Calculated properties

formula & symmetry & case & functional & result \\
\hline
CdZnSnSe4 & I-4 & - & r2SCAN & length of lattice vector a 5.842 angstrom; unit cell dimension c 11.28 angstrom; density ρ 5.285 g/cc; nearest-neighbor distance averaged over all atoms 2.510 angstrom; shortest Zn–neighbor distance in the first coordination shell 2.470 angstrom; longest Zn–X distance (X = first-shell neighbor) 2.470 angstrom \\
hexagonal ZrO & - & [1$\bar{1}$00] axis strained uniaxially by -0.8% & r2SCAN & length of lattice vector a 5.255 angstrom; unit cell dimension c 3.201 angstrom; density ρ 6.946 g/cc; nearest-neighbor distance averaged over all atoms 2.179 angstrom; shortest O–neighbor distance in the first coordination shell 2.138 angstrom; longest O–X distance (X = first-shell neighbor) 2.265 angstrom \\
GaPGeS & P3m1, no. 156 & - & r²SCAN+D3(BJ) & length of lattice vector a 3.613 angstrom; unit cell dimension c 7.727 angstrom; density ρ 3.905 g/cc; nearest-neighbor distance averaged over all atoms 2.332 angstrom; mean interatomic distance between gallium and its 4 nearest neighbouring atoms 2.354 angstrom \\
Zr$_{2}$AgAuZn$_{2}$ & P$\bar{6}$m2, no. 187 & at 5 GPa & r2SCAN & length of lattice vector a 4.504 angstrom; unit cell dimension c 5.819 angstrom; density ρ 10.04 g/cc; nearest-neighbor distance averaged over all atoms 2.694 angstrom; shortest Ag–neighbor distance in the first coordination shell 2.601 angstrom; longest Ag–X distance (X = first-shell neighbor) 2.987 angstrom \\
SrCu2O4 & I41/a & - & r2SCAN & length of lattice vector a 5.953 angstrom; unit cell dimension c 9.464 angstrom; density ρ 5.519 g/cc; nearest-neighbor distance averaged over all atoms 1.934 angstrom \\
KCdSbCl$_{6}$ & P312, no. 149 & - & r2SCAN & length of lattice vector a 6.884 angstrom; unit cell dimension c 6.789 angstrom; density ρ 2.896 g/cc; nearest-neighbor distance averaged over all atoms 2.703 angstrom; shortest Cl–neighbor distance in the first coordination shell 2.643 angstrom; longest Cl–X distance (X = first-shell neighbor) 2.672 angstrom \\
RhNi$_{2}$Al$_{3}$ & P4/mmm, no. 123 & - & r2SCAN & length of lattice vector a 2.904 angstrom; unit cell dimension c 8.724 angstrom; density ρ 6.798 g/cc; nearest-neighbor distance averaged over all atoms 2.503 angstrom \\
In$_{5}$Ga$_{2}$P$_{3}$Sb$_{4}$ & R3m, no. 160 & - & r2SCAN & length of lattice vector a 4.354 angstrom; unit cell dimension c 75.32 angstrom; density ρ 5.211 g/cc; nearest-neighbor distance averaged over all atoms 2.632 angstrom \\
Zr$_{2}$N & Pnnm, no. 58 & - & r2SCAN & length of lattice vector a 5.401 angstrom; length of lattice vector b 5.428 angstrom; unit cell dimension c 3.303 angstrom; density ρ 6.738 g/cc; nearest-neighbor distance averaged over all atoms 2.270 angstrom; mean interatomic distance between zirconium and its 3 nearest neighbouring atoms 2.271 angstrom \\
C$_{6}$Br$_{4}$O$_{6}$Ru$_{2}$ & C2/m, no. 12 & at 2 GPa & r²SCAN+D3(BJ) & length of lattice vector a 10.15 angstrom; length of lattice vector b 7.149 angstrom; unit cell dimension c 8.978 angstrom; density ρ 3.679 g/cc; nearest-neighbor distance averaged over all atoms 1.534 angstrom; shortest Ru–neighbor distance in the first coordination shell 1.872 angstrom \\
ordered Sn$_{0.75}$Ge$_{0.25}$O$_{2}$ & P$\bar{4}$m2, no. 115 & - & r2SCAN & length of lattice vector a 3.932 angstrom; unit cell dimension c 9.947 angstrom; density ρ 6.011 g/cc; nearest-neighbor distance averaged over all atoms 1.980 angstrom \\
HfTi2V6Mn3 & Immm & -3.6% biaxial strain in the (001) plane & r2SCAN & length of lattice vector a 4.055 angstrom; length of lattice vector b 8.397 angstrom; unit cell dimension c 9.192 angstrom; density ρ 7.902 g/cc; nearest-neighbor distance averaged over all atoms 2.475 angstrom; shortest Ti–neighbor distance in the first coordination shell 2.513 angstrom \\
Ga6P2As3Sb & P-4m2 & +1% biaxial strain in the (001) plane & HSE06 & length of lattice vector a 4.060 angstrom; unit cell dimension c 16.92 angstrom; density ρ 4.924 g/cc; nearest-neighbor distance averaged over all atoms 2.453 angstrom; shortest Sb–neighbor distance in the first coordination shell 2.596 angstrom; longest Sb–X distance (X = first-shell neighbor) 2.596 angstrom \\
Nb$_{2}$Pd$_{3}$ & Immm, no. 71 & [010] axis strained uniaxially by -1.5% & r2SCAN & length of lattice vector a 2.805 angstrom; length of lattice vector b 3.937 angstrom; unit cell dimension c 14.31 angstrom; density ρ 10.61 g/cc; nearest-neighbor distance averaged over all atoms 2.772 angstrom; shortest Nb–neighbor distance in the first coordination shell 2.763 angstrom \\
YMnIrGe$_{2}$ & F222, no. 22 & - & r2SCAN & length of lattice vector a 5.730 angstrom; length of lattice vector b 5.728 angstrom; unit cell dimension c 10.68 angstrom; density ρ 9.124 g/cc; nearest-neighbor distance averaged over all atoms 2.603 angstrom; mean interatomic distance between iridium and its 4 nearest neighbouring atoms 2.482 angstrom \\
Ba$_{2}$N$_{2}$Br & C2/c, no. 15 & [100] axis strained uniaxially by -1.6% & r2SCAN & length of lattice vector a 15.83 angstrom; length of lattice vector b 4.412 angstrom; unit cell dimension c 7.257 angstrom; density ρ 5.101 g/cc; nearest-neighbor distance averaged over all atoms 2.210 angstrom; shortest Br–neighbor distance in the first coordination shell 3.389 angstrom \\